Computed values

| Crystal | Symmetry | System | Functional | Result |
|---|---|---|---|---|
| PdTe2 (palladium ditelluride) | P-3m1, trigonal | - | DFT-r2SCAN | maximum phonon energy 22 meV |
| warwickite MgScO(BO3) | - | - | DFT-r2SCAN | static relative permittivity 11.1 |
| antifluorite dimagnesium stannide | Fm-3m, cubic | - | HSE06 + SOC | intrinsic carrier conc. (T = 300 K) 4.7e+18 per cm³; intrinsic carrier conc. (T = 600 K) 2e+19 per cm³; intrinsic carrier conc. (T = 900 K) 4.6e+19 per cm³ |
| LaTiSbO6 | P312 | electrons | HSE06 + SOC | Seebeck coefficient (1e+18 cm⁻³ doping, 300 K) -503 uV/K; Seebeck coefficient (1e+19 cm⁻³ doping, 300 K) -308 uV/K; Seebeck coefficient (1e+20 cm⁻³ doping, 300 K) -134 uV/K; Seebeck coefficient (1e+21 cm⁻³ doping, 300 K) -39 uV/K |
| delafossite CuAlO2 | R-3m | electrons | HSE06 + SOC | Seebeck coefficient (1e+18 cm⁻³ doping, 600 K) -567 uV/K; Seebeck coefficient (1e+19 cm⁻³ doping, 600 K) -371 uV/K; Seebeck coefficient (1e+20 cm⁻³ doping, 600 K) -190 uV/K; Seebeck coefficient (1e+21 cm⁻³ doping, 600 K) -110 uV/K |
| Zn2OS | I-42d | - | DFT-r2SCAN | minimum zinc–oxygen bond distance d_min 2.00 Å; minimum zinc–sulfur bond distance d_min 2.32 Å |
| WC-type molybdenum mononitride | P-6m2, hexagonal | - | DFT-r2SCAN | Mo root mean square displacement (1D RMSD) at 0 K 0.031 Å; N root mean square displacement (1D RMSD) at 0 K 0.054 Å |
| astrakhanite-type Na2Cd(SO4)2·4H2O | - | - | DFT-r2SCAN | rms displacement u_rms of Na along [100] at T = 298 K 0.143 Å; square root of the b-axis mean-square displacement of Na at 298 K 0.138 Å; rms thermal displacement of Na atoms parallel to c at 298 K 0.128 Å; rms displacement u_rms of Cd along [100] at T = 298 K 0.122 Å; square root of the b-axis mean-square displacement of Cd at 298 K 0.114 Å; rms thermal displacement of Cd atoms parallel to c at 298 K 0.111 Å |